Q: What does r2SCAN meta-GGA give for Al2Zn2S5 (#4)?
A: The closest Al–S contact distance is 2.23 angstrom and the closest Zn–S contact distance is 2.28 angstrom.

Task: estimate the r2SCAN meta-GGA result for TaAlSr4O8 (#65).
Answer: bulk-to-shear modulus ratio 1.72, longitudinal wave speed c_L 6.38 km/s, S-wave velocity V_S 3.65 km/s, average sound speed v_avg 4.06 km/s, Debye temperature T_D 507 K and κ_L,min 1.3 W/mK

Task: estimate the r2SCAN meta-GGA result for CaRuB (P-6m2).
Answer: unscreened Drude ħω_p 5.67 eV, smallest eigenvalue of the unscreened plasma frequency tensor 2.77 eV, lowest plasmon energy 8.76 eV, interband absorption onset energy 0.90 eV, α_s (opaque sample) 47 % and daylight transmittance of a 10 nm film 23 %

Task: estimate the r2SCAN meta-GGA result for YbZn2P2O8 (#2).
Answer: net magnetic moment μ 0.01 μB/atom

Task: estimate the r²SCAN+rVV10 result for RbTeCl6 (#166).
Answer: atomic volume 28.7 Å^3/atom

Q: What does r²SCAN+U give for PdNi2F8 (#12)?
A: The stiffness coefficient c44 is 28.7 GPa, the stiffness coefficient c55 is 23.1 GPa, the stiffness coefficient c66 is 24.5 GPa, the stiffness coefficient c15 is 18.4 GPa, the stiffness coefficient c25 is -8.7 GPa and the stiffness coefficient c35 is -3.3 GPa.

Q: What does r2SCAN meta-GGA give for RhIr2Zn5 (I4/mmm)?
A: The rhodium 4d density of states at the Fermi energy per eV per rhodium atom is 0.37, the iridium 5d density of states at the Fermi energy per eV per iridium atom is 0.38 and the zinc 3d density of states at the Fermi energy per eV per zinc atom is 0.016.

Q: What does r²SCAN+rVV10 give for ZnBr2·2H2O (Immm)?
A: The mass density is 3.20 g/cm3.